DFT results

[r2SCAN+rVV10] LaSb (100) (Fm-3m) deposited on ScAlN2 (010) (Pmc21) [wurtzite (10-10)] (remark: this method failed a lab check: work of separation): work of separation (WoS) = 1.04 J/m^2